HoB in No. 166 was studied in r2SCAN+D4, where its shear modulus equals 43 GPa and its Young's modulus equals 110 GPa. Within r2SCAN, Na2TiGeO5 in P4/nmm is found to have a shear modulus of 48 GPa and a Young's modulus of 124 GPa. Zr8N5 in No. 166 was studied in r2SCAN, where its shear modulus equals 84.4 GPa and its Young's modulus equals 220 GPa. Within r2SCAN+rVV10, SrZrP2 in No. 166 is found to have a shear modulus of 56 GPa and a Young's modulus of 137 GPa. Within r2SCAN, Fe4Al3 in R-3m (no spin) is found to have a shear modulus of 132 GPa and a Young's modulus of 329 GPa. SrZnSnSe4 in No. 43 was studied in r2SCAN, where its shear modulus equals 19 GPa and its Young's modulus equals 48 GPa. Within r2SCAN, wolframite-type NiMoO4 in No. 13 is found to have a shear modulus of 41 GPa and a Young's modulus of 112 GPa. Within r2SCAN, Na3Pt4Ge4 in No. 217 is found to have a shear modulus of 30 GPa and a Young's modulus of 82 GPa. Within r2SCAN, L12 TiCo3 in Pm-3m is found to have a shear modulus of 63 GPa and a Young's modulus of 172 GPa. Hg2CdTe2Se in Cmc21 was studied in r2SCAN, where its shear modulus equals 14 GPa and its Young's modulus equals 37 GPa. La2Sn2O7 in No. 12 was studied in r2SCAN+rVV10, where its shear modulus equals 18 GPa and its Young's modulus equals 50 GPa. Within r2SCAN, Ag2CdIn in No. 25 is found to have a shear modulus of 27 GPa and a Young's modulus of 74 GPa. Within r2SCAN, Li2BaBi2 in I4/mmm is found to have a shear modulus of 21 GPa and a Young's modulus of 51 GPa. Within r2SCAN, AsTe3 in No. 166 is found to have a shear modulus of 12 GPa and a Young's modulus of 33 GPa. Hf2Nb2Rh in I4/mmm was studied in r2SCAN, where its shear modulus equals 57 GPa and its Young's modulus equals 154 GPa. Bi12GeO20 in No. 197 was studied in r2SCAN+rVV10, where its shear modulus equals 37 GPa and its Young's modulus equals 94 GPa. As measured, it has a shear modulus of 32 GPa and a Young's modulus of 82 GPa. Within r2SCAN, Nd2W3O12 in No. 15 is found to have a shear modulus of 35 GPa and a Young's modulus of 91 GPa. ScHf2N3 in No. 164 was studied in r2SCAN+rVV10, where its shear modulus equals 187 GPa and its Young's modulus equals 452 GPa. Within r2SCAN, BiInS2 in No. 166 is found to have a shear modulus of 22 GPa and a Young's modulus of 55 GPa. InCr(BO3)2 in No. 148 was studied in r2SCAN+U+rVV10, where its shear modulus equals 98 GPa and its Young's modulus equals 252 GPa. Within r2SCAN, LiCu2PS4 in Pmn21 is found to have a shear modulus of 29 GPa and a Young's modulus of 75 GPa. Within r2SCAN+rVV10, Cu2InAlSeS3 in No. 1 is found to have a shear modulus of 30 GPa and a Young's modulus of 79 GPa. Ag2BeSnSe4 in I-42m was studied in r2SCAN+rVV10, where its shear modulus equals 17 GPa and its Young's modulus equals 47 GPa. double perovskite Ca2FeOsO6 was studied in r2SCAN, where its shear modulus equals 82 GPa and its Young's modulus equals 214 GPa. Y2MgIr2 in No. 71 was studied in r2SCAN, where its shear modulus equals 38 GPa and its Young's modulus equals 102 GPa. Ba2PtGa in No. 38 was studied in r2SCAN+rVV10, where its shear modulus equals 10 GPa and its Young's modulus equals 26 GPa. Within r2SCAN, ReGa2 in P6222 (no spin) is found to have a shear modulus of 106 GPa and a Young's modulus of 269 GPa. ZrAl2 in No. 65 was studied in r2SCAN, where its shear modulus equals 84 GPa and its Young's modulus equals 200 GPa. Sc4GaTe3 in No. 13 was studied in r2SCAN, where its shear modulus equals 39 GPa and its Young's modulus equals 97 GPa. Bi4Te5S in No. 166 was studied in r2SCAN+rVV10, where its shear modulus equals 19 GPa and its Young's modulus equals 46 GPa. Zr3TiGe4O12 in No. 6 was studied in r2SCAN, where its shear modulus equals 42 GPa and its Young's modulus equals 113 GPa. CuIn2PSe2 in No. 119 was studied in r2SCAN, where its shear modulus equals 26 GPa and its Young's modulus equals 70 GPa.